Computed values

Q: What does DFT-PBEsol give for SmS (space group Fm-3m) (+2% uniaxial strain along [110], other dimensions held)?
A: The electronic density of states near the Fermi level (within about 0.2 eV) is 4.062 states/eV per atom, the average Fermi velocity is 0.508 10⁵ m/s, the spin polarization near the Fermi level is 95.82 %, the maximum local spin moment is 5.477 μ_B, the strain energy E_s is 3.222 meV/atom and the longitudinal stress in uniaxial tension (+) or compression (−) is 2.360 GPa.

Task: estimate the WC result for LiHgSnSb2 (space group P-4m2).
Answer: electronic density of states near the Fermi level (within about 0.2 eV) 0.273 states/eV per atom, second-order elastic constant C11 40.35 GPa, second-order elastic constant C12 64.72 GPa, second-order elastic constant C13 29.35 GPa, second-order elastic constant C33 37.50 GPa and second-order elastic constant C44 14.22 GPa

Task: estimate the DFT (LDA) result for Li2NbOsO6 (space group R3) (-2.4% biaxial strain in the (0001) plane).
Answer: electronic density of states near the Fermi level (within about 0.2 eV) 0.606 states/eV per atom, strain energy E_s 8.627 meV/atom and average in-plane normal stress (+ tensile, − compressive) -5.476 GPa

Task: estimate the RPBE result for CuSiN2 (space group I-42d) (at 2.5 GPa) (remark: doubtful).
Answer: electronic density of states near the Fermi level (within about 0.2 eV) 0.508 states/eV per atom and spin polarization near the Fermi level -21.02 %